DFT results

| Crystal | Case | Functional | Remark | Result |
|---|---|---|---|---|
| the gas-phase ligand exchange TiCpCl3 + AlCl3 → TiCl4 + AlCpCl2 | - | ωB97X-D3(BJ) | - | reaction entropy change ΔS at 298 K and a pressure of 1 bar 1.4 J/(mol K); ZPE correction to ΔH<sub>rxn</sub> -2.5 kJ mol⁻¹ |
| aqueous conversion of [Sn(C6H4O2)(OH)3(H2O)]⁻ (octahedral, singlet, ligand bound by 2 phenolic O) to [Sn(C6H4O2)(OH)3]⁻ (trigonal bipyramidal, singlet, ligand bound by 2 phenolic O) | balanced by liquid water; ligand, in any protonation state: catecholate | LC-ωPBE-D3(BJ)/SMD//B3LYP-D4 with no outer waters | not checked against measurements | ΔG⦵ at 25 °C 0.2 kJ mol⁻¹ |
| clean wurtzite ZnO(10-10) slab | ordered monolayer of the sulfonic acid C18H38O3S (R-SO3H → RSO3* + H*, R = octadecyl, H* on a surface anion), 2-molecule cell, 2.39 molecules/nm² | rev-vdW-DF2 | this kind of calculation missed its lab check | height of the monolayer's topmost atom above that of the uncoated surface, excluding hydrogen atoms 12.9 Å |
| a-GaZnO (Ga:Zn = 2:1) | Zn atom (bonded to 4 O; 3.67 Å from the defect) at an O vacancy holding one H (charge -1; as H on metal; the missing O was bonded to 3 Ga; nearest metals Ga at 1.2 Å, Ga at 1.8 Å, Ga at 2.8 Å, Ga at 2.9 Å and Zn at 3.5 Å) | LAK on r2SCAN geometries | such values missed their lab check; a learned potential made the glass; metals trap two of the electrons | ⁶⁷Zn NQCC (C_Q) 32.6 MHz |